Calculated properties

When Bi diffusion via vacancies in NbB₂ (niobium boride) (P6/mmm) (on Nb's site, paired with a vacancy of Nb) is calculated with r2SCAN, the Bader atomic charge of bismuth in the transition-state configuration is 1.07 e, the magnetic moment of Bi at the transition state is 0 μB, the relaxation volume ΔV_rel at the transition state is 14.3 Å3, the d_min(Bi-B) at the TS is 2.40 Å and the d_min(Bi-Nb) at the TS is 3.00 Å. When an N atom (in C6H18N3Ti; bonded to 2 C and Ti; accepting an H bond from O; one of 3 alike) of the adsorbed product of the step O-H* + Ti(NMe2)4 → O-Ti(NMe2)3* + HNMe2 on hydroxylated hexagonal La₂O₃(0001) with a surface OH concentration of 10.0 × 10¹⁴ cm⁻² (coverage 0.83 per nm²) is calculated with r²SCAN ΔSCF on r²SCAN+rVV10 geometries (remark: not checked against measurements; one of several forms of this termination; the surface is metastable, as it has a lower form; the product may have lower forms), the initial-state part of the N 1s shift (relative to N bonded to 2 C and Ti in gaseous Ti(NMe2)4) is -0.79 eV. When atomic N adsorbed on InP(100)-(2×2), ending in P dimers with one H each (coverage 0.72 per nm²) is calculated with RPBE-D3//r²SCAN+rVV10 (remark: not checked against measurements; at best metastable, as a reacted form is lower in r2SCAN+rVV10), the adsorption energy, defined as E(adsorbate/surface) − E(surface) − E(free adsorbate) is -3.97 eV and the adsorption energy with respect to 1/2 N₂(g) is 1.09 eV. We ran optB88-vdW//rev-vdW-DF2 on C2H4 adsorbed on Ir(111) precovered with 5.8 N per nm² (1.03 nm² cell) (remark: the same calculation in rev-vdW-DF2 missed its lab check on clean surfaces) and found that its energy of adsorption (negative = exothermic) is -1.08 eV and its E_ads − E_ads(clean surface), positive if weaker is 0.27 eV. We ran RPBE//rev-vdW-DF2 on the reaction TaCp(CO)4* → Ta(cyclo[CCHCHCHCH])(CO)4* + H* on N-terminated ε-TaN(10-11) (remark: a lower path, on which other bonds change too, may exist) and found that its forward barrier Ea,fwd, referenced to the adsorbed reactant is 0.52 eV and its transition-state energy referenced to the vapor-phase reactant is -0.66 eV. We ran PBEsol on a Mn monomer on Au(100) (remark: the same calculation in r2SCAN+rVV10 missed its lab check on barriers) and found that its activation energy for adatom hopping along the easiest direction is 0.884 eV and its adatom–surface atom exchange barrier, Eex is 0.269 eV. We ran ωB97M-V/SMD//B3LYP-D4 on the first transition state in the aqueous cleavage of the Si-O bond of Si(OH)2-O in the ring Si(OH)2O(SiH2O) (a cluster model of strained SiO2) by two HF (3 further explicit waters, etchant at 1 mol/L, its parts already together, associative path; at this point: Si-F forms and 4 H transfers) and found that its WBI of the Si–O bond to the leaving group is 0.66, its central Si atomic charge (IAO) is 1.90 e, its q_IAO(leaving O) is -1.05 e and its Wiberg bond index of the forming Si–F bond is 0.17. When a Zn atom (bonded to 3 O; to 4 O without the defect; 3.95 Å from the defect) at interstitial H (charge -1; as a hydroxyl; nearest metals Zn at 2.6 Å, In at 2.7 Å, Ga at 2.8 Å, In at 2.9 Å and In at 2.9 Å) in amorphous In-Ga-Zn oxide (In:Ga:Zn = 5:1:6) is calculated with HSE06 on r²SCAN geometries (remark: such values missed their lab check; a learned potential made the glass; it may ionize in a larger cell; metals trap two of the electrons, and in HSE06 such forms are almost never as stable as charge +1), the ⁶⁷Zn quadrupole coupling C_Q (eQV_zz/h) is 18.5 MHz. When a supported Nb2 cluster on low-cristobalite SiO₂(101) covered with OSiMe3 at 2.4 groups/nm² and OH at 2.4 groups/nm² (lowest form found, unreacted with the surface) is calculated with rev-vdW-DF2 (remark: the same calculation in r2SCAN+rVV10 missed its lab check; may include a change of the surface itself; an atom lies within the surface; rests on an intact structure that is metastable against reacting with the surface; the flat form isn't level), the per-atom energy with the bulk metal as zero is 4.17 eV. When an O atom (neighbours Ga at 1.93 Å (which has 5 O), In at 2.18 Å (6 O), In at 2.20 Å (6 O), In at 2.23 Å (5 O); 3.97 Å from the defect) at an O vacancy with one H 2.0 Å away (charge -1; as H on metal; the missing O was bonded to 3 In; the metals nearest to the vacant site are In at 1.7 Å, In at 1.7 Å, In at 2.2 Å, Ga at 3.6 Å and Ga at 3.6 Å) in a-In–Ga–Zn–O with cation ratio In:Ga:Zn = 3:1:2 is calculated with HSE06 on r²SCAN geometries (remark: such values missed their lab check; a learned potential made the glass; metals trap two of the electrons, and in HSE06 such forms are almost never as stable as charge +1), the ¹⁷O quadrupolar coupling constant C_Q is -3.19 MHz and the electric field gradient asymmetry parameter is 0.51. When gaseous Sn(N(CH3)2)Cl is calculated with ωB97X-D3(BJ), the permanent dipole moment is 3.22 D. When 180° domain wall on (010) in ferroelectric orthorhombic Pca2_1 Hf₀.₅Zr₀.₅O₂ with Si substituted for Hf at the wall (with the tetragonal pattern kept and the polar layers in register, cations ordered in planes that alternate along c, at -1% biaxial strain across the polar axis, charge 0, defect at (0, 0, 0) of the non-polar parent's cell, one defect per 53 Å² of wall, wall moving with oxygen staying in its cation tetrahedron) is calculated with r²SCAN on r²SCAN+rVV10 geometries (remark: not checked against measurements; the wall slides freely from some places; an upper bound), the overall DW propagation barrier across the defect site (easier direction) is 1.042 eV and the ΔE_barrier for the DW to pass the defect, overall, harder direction is 1.042 eV. We ran r²SCAN+rVV10 on the reaction Ga-O + H2S → Ga-SH + H-O of one molecule with one Ga-O bond in amorphous Ga2O3 (lowest found in a search over such bonds) (remark: this method missed its lab check on reaction energies; a learned potential made the glass; the search is unsure in glasses with a metal; the attacked bond doesn't fully break) and found that its reaction energy ΔE referenced to the isolated molecule and the bare glass, negative if favorable is -1.11 eV. When Bi substituting for Ge in alpha-quartz GeO₂ is calculated with r2SCAN, the nearest-neighbor Bi-O distance (charge state 0) is 2.11 Å, the off-center distance of the Bi dopant, charge state 0 is 0.18 Å, the nearest-neighbor Bi-O distance (charge state -1) is 2.11 Å and the off-center distance of the Bi dopant, charge state -1 is 0.69 Å. When erbium-doped HfO₂, monoclinic P21/c polymorph, 6.25% cation-site substitution, 1.56% of O sites vacant as compensation (clamped to the polar phase's (111) plane at -2% biaxial strain, in its own lowest orientation, one quasi-random Hf30Er2O63 cell) is calculated with r2SCAN (remark: not checked against measurements; the monoclinic phase is strongly distorted), the relative energy with respect to the ferroelectric Pca2_1 film is -9.8 meV per formula unit. When gaseous SiCl(NMe2)2 (name: chlorobis(dimethylamido)silicon) is calculated with binary-encounter-Bethe (BEB) theory on Hartree-Fock orbitals with an ωB97M-V threshold (remark: this method missed its lab check), the maximum total electron-impact ionization cross section is 21.2 Å².